Simulation summary

GGA-PBEsol gives a (110)-oriented Nb8W2Mo surface [C2/m, No. 12] (8.5 Å film) a work function of 3.94 eV.
r2SCAN+rVV10 gives a (110)-oriented HfZr4Ag surface [P4/mmm, No. 123] (8.8 Å film) a work function of 3.94 eV.
vdW-DF-cx predicts that the (110) surface of LiMoOsAl [F-43m] (10.6 Å film) has a work function of 3.81 eV.
GGA-PBEsol predicts that a (100)-oriented Mn4GaAl surface [Cmmm, No. 65] (7.8 Å film) (remark: doubtful) has a work function of 4.86 eV.